According to r²SCAN, wurtzite AlN with Ca on 16.7% of the cation sites and Ti on 16.7% of the cation sites ((0001) film at 0% biaxial strain, one quasi-random Al32Ca8Ti8N48 cell) (remark: the same calculation in r2SCAN+rVV10 missed its lab check) has an electromechanical coupling factor kt² of 6.4 %. At the HSE06 ΔSCF on r²SCAN geometries level, a Zn atom (neighbours O at 1.92 and 1.94 Å; H at 1.53 Å; nearest metal Zn at 2.87 Å; 1.53 Å from the defect) at an O vacancy holding one H (charge -1; as H on metal; the missing O was bonded to 2 In and 1 Zn; nearest metals In at 1.4 Å, In at 2.4 Å, Zn at 2.6 Å, Ga at 3.1 Å and In at 3.7 Å) in reduced-density amorphous InGaZnO4 (ρ = 4.75 g cm⁻³) (remark: not checked against measurements; a learned potential made the glass; metals trap two of the electrons, and in HSE06 such forms are almost never as stable as charge +1; without the cell's charged background, about 0.2 eV higher per unit of positive charge) shows a Zn 2p core-level shift (CLS) from the mean Zn binding energy in the pristine film of -0.84 eV. According to RPBE//rev-vdW-DF2, an adlayer of cymene on Ru(10-11) (1.59 nm² cell, cymene: p-cymene) (remark: not checked against measurements) has an average E_ads at 0.6 adsorbates/nm², negative for exothermic adsorption of -0.57 eV, an average E_ads at 1.3 adsorbates/nm², negative for exothermic adsorption of -0.28 eV and an average E_ads at 1.9 adsorbates/nm², negative for exothermic adsorption of 0.02 eV. According to r²SCAN+rVV10//rev-vdW-DF2, the reaction Mo(N(CH3)2)4* → Mo(CH3NCH2)(N(CH3)2)3* + H* on Mo/N-terminated β-Mo2N(001) (remark: the same calculation in rev-vdW-DF2 missed its lab check; may include the slab's own magnetism) has an activation barrier relative to the adsorbed reactant of 0.69 eV and a transition-state energy referenced to the vapour-phase reactant of -4.18 eV. According to r²SCAN+rVV10, indium ad-atom on a free-standing single sheet of hexagonal BN (remark: the electrons may not be bound; such values missed their lab check) has a (0/-) acceptor level above the valence band of 4.90 eV and a position of the 0/-1 defect transition level relative to E_vac of -1.14 eV. At the r²SCAN+rVV10 level, the reaction Al(CH3)2* + F* + Al(CH3)3(g) → Al(CH3)3* + AlF(CH3)2(g) at the added Al atom (originally bonded to 5 F) on α-AlF3(01-12) with one extra AlF3 formula unit (1.92 nm^2 surface supercell) (remark: not checked against measurements; a state may be metastable) shows a ligand-uptake reaction energy of 0.88 eV. According to HSE06, a-HfO2/a-InGa3Zn2O8 interface with a nearby oxygen vacancy (interface 2, depth 3.0 Å into a-HfO2, 3 hafnium neighbors) (remark: one site in one model) has a net spin polarization N↑ − N↓ in charge state 0 of 0.00 μ_B and a nearest Hf–Hf spacing across the vacancy for q = 0 of 3.35 Å. According to HSE06 ΔSCF on r²SCAN+rVV10 geometries, a C atom (bonded to 2 H, C and Al; one of 3 alike) of intact adsorbed AlEt3 on Si(100)-(2×1), with one OH and one H on each dimer, and every OH on the same side of the row (coverage 0.85 per nm²) (remark: not checked against measurements) has a C 1s CLS (ref. C bonded to 2 H, C and Al in AlEt3 gas) of -2.25 eV. According to PBEsol on HSE06 geometries, interstitial Ru in monoclinic HfO2 in P21/c (charge +3, spin 1/2, about Ci symmetry, nucleus: O with 3 Hf at 2.06 to 2.08 Å, 3.7 Å from the atom with the most spin, mean of 2 alike) has a ¹⁷O isotropic hyperfine coupling constant of -0.96 MHz, an electron–nuclear dipolar coupling constant T for ¹⁷O (A∥ = A_iso + 2T) of -1.21 MHz, a ¹⁷O quadrupolar coupling constant CQ of -0.59 MHz and a ∫(ρ↑ − ρ↓) dV over the atom's Voronoi cell of 0.006 electrons. At the r²SCAN level, Al at the coincidence heterointerface of Rh(111) on Si-terminated 3C-SiC(111) (areal solute density 1/0.75 nm⁻², commensurate 4:3 surface cells, θ = 30°, ε(SiC) = 0.7%, 0.7%) (remark: not checked against measurements; an idealized interface, with no sites tried inside the SiC; the conductor would break within itself first) shows an E_seg^FS, solute from a bulk substitutional site in Rh to the Rh fracture surface (negative = binding) of -0.29 eV. According to optB88-vdW//rev-vdW-DF2, CH3C(CH2)CH2 on W(110) (remark: the same calculation in rev-vdW-DF2 missed its lab check) has a reaction energy of formation from gaseous CH4 and gaseous H2 of 1.61 eV. At the r²SCAN+rVV10 level, the reaction [C5H7O2]* + MoOF4 → F* + [C5H7O2]MoOF3 at a full inhibitor layer of acetylacetone (enol) (bound by Hacac + NH2* → C5H7O2* + NH3; 3.4 per nm²) on NH2/NH-terminated amorphous Si3N4 (4.3 NH2/nm², 4.3 NH/nm²) (simulation cell cross-section 1.16 nm²) (remark: one patch of a glass that a learned potential made; the slab has a lower form) shows a qB(reacting Si, TS) from Bader charge analysis of 3.14 e, a qB(reacting O, TS) from Bader charge analysis of -1.29 e, a qB(reacting Mo, TS) from Bader charge analysis of 2.94 e and a qB(reacting F, TS) from Bader charge analysis of -0.71 e. At the rev-vdW-DF2 level, Zr(MeCp)2 adsorbed on Si-terminated ZrSi2(021) (axes c < a < b) shows a minimum adsorbate–surface Zr–Si distance of 2.73 Å, a shortest zirconium-zirconium bond from adsorbate to surface of 3.53 Å, a longest Zr-C bond length in the adsorbate of 2.57 Å and a max. C-C bond length (adsorbate) of 1.50 Å. At the r²SCAN-D4/SMD//B3LYP-D4 with no outer waters level, the aqueous conversion of [MoO3(C2H3O2)(C2H4O2)]⁻ (distorted octahedral, singlet, ligand bound by 3 carboxyl O, protonated at carboxyl O) to [MoO2(C2H3O2)2(OH)]⁻ (octahedral, singlet, ligand bound by 3 carboxyl O) (balanced by liquid water; ligand, in any protonation state: acetate) (remark: not checked against measurements) shows a standard free energy change ΔG° at 25 °C of -0.4 kJ mol⁻¹. According to HSE06//r²SCAN+rVV10, the reaction H(g) → H(surface) on initially bare InP(110), after adsorbing 2.7 H per nm² (1.47 nm² cell) (remark: r2SCAN+rVV10 missed its lab check on metals) has a mean reaction energy between zero coverage and this coverage of -2.43 eV. At the harmonic transition-state theory on optB88-vdW//rev-vdW-DF2 level, surface-mediated loss of the CH3NC(CH3)NCH2 ligand, Ir(CH3NC(CH3)NCH2)* → Ir* + CH3NC(CH3)NCH2*, on Al/Ir-terminated IrAl(110) (remark: the same calculation in rev-vdW-DF2 missed its lab check on barriers; the barrier may be too low, as DFT didn't follow the whole path) shows a decadic logarithm of the forward rate coefficient in s⁻¹ at 200 °C of 3.5, a decadic logarithm of the forward rate coefficient in s⁻¹ at 300 °C of 5.2, a decadic logarithm of the forward rate coefficient in s⁻¹ at 400 °C of 6.4 and a log10 of the backward rate constant in site⁻¹ s⁻¹ at 300 °C and unit coverages of 4.6. At the ωB97X-D3(BJ) level, gaseous AsMe⁻ (doublet, anion of: methylarsenic) shows an As–C distance of 2.014 Å. According to HISS, S on the O site in magnesium oxide in #225 (net spin moment: 0 μB for charge +2, 1 μB for charge +1) has a ΔQ (+2/+1) of 4.62 amu^½ Å and a maximum ionic displacement between the +2 and +1 charge states of 0.80 Å. According to RPBE, 4-atom Co nucleus on an Ag(111) substrate (most stable cluster geometry obtained, surface reaction not included) (remark: the same calculation in r2SCAN+rVV10 missed its lab check) has an Eb = [n E_adatom/slab − E_cluster/slab − (n − 1) E_slab]/n of 0.81 eV, a reaction energy for cluster(N) → cluster(N−1) + isolated adatom, all adsorbed of 1.33 eV, an energy per atom above the bulk-metal reference of 1.67 eV, a mean adsorption energy per atom relative to free atoms (positive = exothermic) of 2.68 eV and an E_2 + E_2 − EN (adsorbed clusters, N the total number of atoms) of 1.86 eV. According to PBEsol ΔSCF on r²SCAN geometries, a defect pair of F on the O site and a Si-site vacancy in sinoite (disilicon dinitride oxide) (charge -3, atom: N with 2 Si at 1.61 Å, 1.9 Å from the defect) (remark: such values missed their lab check) has a change in nitrogen 1s binding energy from its perfect-crystal value of -4.54 eV. At the RPBE//r²SCAN+rVV10 level, initially bare CoSi2(111), ending in a Si-Co-Si trilayer, after adsorbing 0.9 H per nm² (1.10 nm^2 surface supercell) shows a work function Φ of 4.99 eV and a Φ(modified) − Φ(unmodified) of -0.06 eV. According to HSE06, a Si atom (bonded to 2 Si at 2.31 to 2.38 Å and 2 Ge at 2.37 to 2.41 Å; 1.8 Å into the Si0.5Ge0.5 from the Si0.5Ge0.5/SiO2 interface at the channel's lower face) in a stack of Si0.5Ge0.5(001) channel strained to Si with HfO2/SiO2 as gate dielectric (remark: one small model of the interface; the alloy is an ordered stand-in) has a ground-state Si partial charge from intrinsic atomic orbitals of -0.11 e. According to LAK on r²SCAN geometries, crystalline silicon (Fd-3m) with 9.2×10²⁰ cm⁻³ of aluminum impurities occupying 1.85% of the lattice sites (periodically doped with neutral impurities, r2SCAN cell parameters from before doping, excluding SOC) (remark: not checked against measurements) has a VBM position above EF in the charged, jellium-compensated undoped cell with the same hole count of 0.283 eV. At the r²SCAN+rVV10 level, the reaction In(hfac)* + 2 F* → In vacancy + InF2(hfac)(g) at a top In atom (originally bonded to 6 F) on (01-12) facet of InF3 (1.17 nm^2 surface supercell) (remark: not checked against measurements) shows an E_des(etch product) of 4.67 eV.